Calculated properties

| Crystal | Symmetry | Case | Functional | Remark | Result |
|---|---|---|---|---|---|
| HfZrO4 | Pc | C on O's site next to Ga on Hf's site, polar orthorhombic phase, Hf and Zr in alternate (001) planes, charge +1, on the O site with 2 Hf at 2.12 to 2.24 Å and 2 Zr at 2.15 to 2.26 Å, atom: C with 2 O at 1.46 to 1.50 Å, 1 Ga at 1.93 Å and 2 Zr at 2.36 to 2.79 Å, part of the defect | HSE06 ΔSCF on r²SCAN geometries | such values missed their lab check | C 1s XPS chemical shift vs. C on the O site (q = -2) 5.78 eV |
| bare β-Si3N4(10-10) | - | C atom (bonded to 2 H, C and O) of intact adsorbed EtOH, coverage 0.76 per nm² | r²SCAN ΔSCF on r²SCAN+rVV10 geometries | its lab check passed, but had no case like this; a bond of the surface opens; less sure, as electrons probably drifted into a level that the hole pulls down | E_B(C 1s) (adsorbate-free surface E_vac = 0, calibrated to one experimental line) 293.95 eV |
| Si30B8O72 model of borosilicate glass with four B for every 15 Si | - | reaction Si-O + HCl → Si-Cl + H-O of one molecule with one Si-O bond, at one 1.63 Å bond picked for a low product, with the attacked Si bonded to 4 O, and the leaving O to 1 B and 1 Si at an angle of 137° to the bond, at the transition state | r²SCAN+rVV10 | the glass is a bond-switching model | Bader charge on Si at the site of attack 3.23 e; net atomic charge of the leaving O from Bader analysis -1.54 e; Bader charge on the Cl atom of the molecule -0.64 e; Bader charge of the transferred hydrogen 0.58 e |
| ZnO | - | Na_Zn–S_O pair, charge +1, C1 symmetry, atom: the defect's S, with 1 O, 2 Zn and 1 Na as neighbours | r2SCAN | - | largest principal self-force constant with all other atoms frozen 18.4 eV/Å²; on-site force constant along the intermediate principal axis (all other atoms fixed) 11.2 eV/Å²; smallest eigenvalue of the on-site force-constant matrix with all other atoms held fixed 8.61 eV/Å² |
| am-InGaZnO4 | - | Zn atom (neighbours O at 1.98, 2.04, 2.11 and 2.14 Å; H at 1.69 Å; nearest metal In at 2.89 Å; 1.69 Å from the defect) at an O vacancy holding one H (charge -1; as H on metal; the missing O was bonded to 3 In and 1 Zn; nearest metals In at 2.1 Å, In at 2.1 Å, In at 2.4 Å, Zn at 2.4 Å and Zn at 3.0 Å) | LAK on r²SCAN geometries | such values missed their lab check; a learned potential made the glass; it may ionize in a larger cell; metals trap two of the electrons, and in HSE06 such forms are almost never as stable as charge +1 | ⁶⁷Zn NQCC (C_Q) 13.6 MHz; EFG asymmetry parameter η 0.84 |
| NbSi2 | P6_222 | Mo diffusing by the vacancy mechanism, Nb-site substitutional–vacancy pair, vacancy also on the Nb site | r2SCAN | not checked against measurements | binding energy of the solute–vacancy pair (positive values mean binding) 0.22 eV |
| reaction Cu(dmap)2(g) + [Al(N(CH3)2)3]2(g) + 3 H2(g) → CuAl2(s) + Hdmap(g) + CH3N(CH3)CH2C(CH3)O(g) + 6 HN(CH3)2(g) | - | Hdmap: 1-dimethylamino-2-propanol, dmap: 1-dimethylamino-2-propoxide | rev-vdW-DF2 | this method missed its lab check, putting depositions too far uphill | reaction energy (electronic) 2.20 eV; reaction free energy ΔG(T = 200 °C, p_i = 1 bar for each gas) -0.69 eV; reaction free energy ΔG(T = 300 °C, p_i = 1 bar for each gas) -1.37 eV; reaction free energy ΔG(T = 400 °C, p_i = 1 bar for each gas) -2.03 eV |
| amorphous Si4O5N2 | - | reaction Si-N + HCl → Si-Cl + H-N of one molecule with one Si-N bond, at one 1.84 Å bond picked for a low product, with the attacked Si bonded to 3 O and 1 N, and the leaving N to 3 Si at angles of 110° and 142° to the bond | r²SCAN+rVV10 | barely checked against measurements; a learned potential made the glass; probably about 0.2 eV too low, to judge by coupled cluster on molecules | transition-state energy relative to the gas-phase molecule and pristine glass 1.68 eV; barrier height from the molecule's lowest-energy configuration adjacent to the bond 0.09 eV |
| O vacancy with added 2 F near the interface of HfO2/SiO2 on Si(001) (model 2) | - | interface 1 (SiO2 on the upper Si(001) face), 0.0 Å into the Si | HISS | one site in one model; not checked against measurements | energy change on passivation, with atoms exchanged with F2 molecules and the Fermi level at the centre of the silicon band gap (negative if energy is released) -8.48 eV; passivation reaction energy (negative if exothermic) from 2 HF, releasing H2 (Fermi level at mid-gap of Si) -2.40 eV |
| vacant In site near the interface of HfO2 with In-terminated InAs(001) | - | 0.2 Å deep in InAs from its bottom cation-terminated (001) interface with HfO2 (interface 2), site with 2 As and 3 O nearest neighbors | HSE06 | one site in one model; one charge is only metastable; includes a wider rearrangement of the stack; the carrier is trapped on other atoms nearby; the defect moves or rebonds away from this site; not converged with the cell's size; this method missed its lab check; includes rebonding | mass-weighted displacement ΔQ between charge states 0 and -1 56.7 amu^½ Å |
| W-site K in amorphous W39Si23N38 | - | arithmetic mean over sites | r2SCAN | a learned potential made the glass | Bader charge of K 0.62 e; volume enclosed by the zero-flux surfaces around K 13.7 Å3; magnetic moment on K 0 μ_B; d_min(K–X), X = any neighbouring atom 2.41 Å |
| AlN | - | Y_Al–H_i pair, charge 0, spin 1/2, about Cs symmetry, nucleus: Al with 4 N at 1.87 to 1.89 Å, 4.08 Å from the atom with the most spin | DD-PBE0 on HSE06 geometries | this charge is never the stable one; the isotropic part lacks core polarization | a_iso(²⁷Al) 15.0 MHz; ²⁷Al dipolar hyperfine coupling b (A_∥ = a_iso + 2b) 1.51 MHz |
| Sn | I4_1/amd | β-Sn-type lattice sheared on (110) toward [001], with every other stress component relaxed | r2SCAN | - | normal strain ε_n across the shear plane at γ = 1.4% 0.0 %; normal strain ε_n across the shear plane at γ = 3.5% 0.1 %; normal strain ε_n across the shear plane at γ = 7% 0.2 % |
| ZnF2(110) facet | - | ligand transfer F* + SiBr4 → Br* + SiFBr3, which hands Br to a top Zn atom (originally bonded to 5 F), 1.65 nm² supercell | ωB97M-V//r²SCAN+rVV10 | r2SCAN+rVV10 missed its lab check on barriers | energy barrier from the adsorbed state 0.63 eV; energy of the transition state relative to the isolated reactants -0.23 eV; reverse reaction barrier with the products still adsorbed 1.12 eV |
| bimolecular oxidative-addition reaction between Ru(C6H6)(g) and HF(g) producing RuH(C6H6)F(g) | - | - | PW6B95-D3(BJ) on a saddle from the learned potential OrbMol-v2 | not checked against measurements; DFT didn't confirm this saddle | electronic energy of the singlet transition state relative to the separated reactants 42.8 kJ mol⁻¹ |
| initially bare Si(100), with buckled dimers (p(2×2)), after adsorbing 1.7 I per nm² | - | removal of one surface atom as SiI2(g), 1.18 nm² cell | HSE06//r²SCAN+rVV10 | not checked against measurements; an upper bound | E_rem, lowest value among the sites found, any ligands sourced from the surface 5.44 eV |
| otherwise H-covered Ge(001)-2×1 | - | reaction AlCl3(g) → AlCl2* + Cl* (dissociative adsorption) at the two atoms of one dimer (bare Ge and bare Ge), 2.56 nm² cell | r²SCAN+rVV10 | this method missed its lab check on barriers; no saddle was found | energy barrier measured from the adsorbed state 0.46 eV |
| MgO | - | Li_Mg–Ti_Mg pair, charge 0, spin 1/2, about Cs symmetry, nucleus: Ti with 6 O at 1.97 to 2.13 Å, part of the defect and with the most spin | r²SCAN on HSE06 geometries | not checked against measurements | quadrupole coupling constant eQV_zz/h for titanium-47 31.2 MHz |
| added Be atom in a-Ni60Nb40 | - | relaxation started from the biggest holes in the network, averaged over sites | PBEsol on r²SCAN geometries | the same calculation in r2SCAN missed its lab check; a learned potential made the glass; other atoms move most in some hops; single hops understate the barrier to diffusion | lowest barrier for a single hop 1.12 eV |
| amorphous 1:3:6 indium-gallium-zinc oxide | - | Zn atom (neighbours O at 1.90, 2.02 and 2.27 Å; H at 1.62 Å; nearest metal Ga at 2.82 Å; 1.62 Å from the defect) at an O vacancy with one H 2.4 Å away (charge 0; as H on metal; the missing O was bonded to 1 Ga and 2 Zn; the metals nearest to the vacant site are Zn at 1.6 Å, Ga at 1.8 Å, Ga at 2.7 Å, Zn at 2.9 Å and Zn at 3.4 Å) | r2SCAN | not checked against measurements; a learned potential made the glass; the isotropic part lacks core polarization; this form is never the stable one in HSE06 | a_iso(⁶⁷Zn) 18.7 MHz; principal value of A(⁶⁷Zn) with the smallest magnitude 17.5 MHz; ⁶⁷Zn HFC tensor principal value of intermediate magnitude 18.0 MHz; ⁶⁷Zn hyperfine tensor eigenvalue of greatest magnitude 20.6 MHz |
| amorphous SiO2 surface bearing 4.1 OH groups per nm² | - | reaction O-H* + O-SiHMe2* → (O)2SiMe2* + H2 (later ligand exchange; following O-H* + SiH2Me2 → O-SiHMe2* + H2; the grafted Si is bonded to one O of the surface), 1.45 nm² supercell | ωB97M-V//r²SCAN+rVV10 | r2SCAN+rVV10 missed its lab check on barriers; one patch of a glass that a learned potential made | barrier height 1.82 eV; reverse activation barrier measured from the adsorbed final state 2.49 eV |
| amorphous Ga-Zn-O with Ga:Zn = 1:5 | - | Zn atom (bonded to 4 O; 3.68 Å from the defect) at interstitial H (charge -1; as H on metal; nearest metals Zn at 1.6 Å, Zn at 1.7 Å, Zn at 2.5 Å, Zn at 3.0 Å and Ga at 3.0 Å) | HSE06 on r²SCAN geometries | such values missed their lab check; a learned potential made the glass; usually not the lowest form at this charge; includes a lasting rearrangement of the glass | ⁶⁷Zn NQCC (C_Q) -36.1 MHz |
| acetic acid adsorbed on 4H-SiC(000-1), with one H on each top C atom | - | coverage 1.02 per nm², intact | HSE06-D3//r²SCAN+rVV10 | not checked against measurements | adsorption energy, defined as E(adsorbate/surface) − E(surface) − E(free adsorbate) -0.32 eV |
| SiO2/Si0.75Ge0.25(001) system with the in-plane lattice parameter fixed to that of Si | - | Si atom (bonded to 3 Si at 2.34 to 2.36 Å and 1 Ge at 2.37 Å; 4.9 Å from the defect's centre; 7.6 Å into the Si0.75Ge0.25 from the interface) at interstitial H (charge +1; 6.8 Å into the Si0.75Ge0.25 from the interface) in a stack | PBEsol ΔSCF on HSE06 geometries | atoms' shifts narrowly missed their lab check; one small model of the interface; the alloy is an ordered stand-in; the frozen core made Si's shifts 12% too large in test molecules | Si 2p core-level shift relative to the mean binding energy inside defect-free Si0.75Ge0.25 0.21 eV; initial-state contribution to the Si 2p core-level shift relative to the mean line position inside defect-free Si0.75Ge0.25 0.21 eV; core-hole screening term in the silicon 2p photoemission shift from the mean line inside the Si0.75Ge0.25 before the defect is introduced 0.00 eV |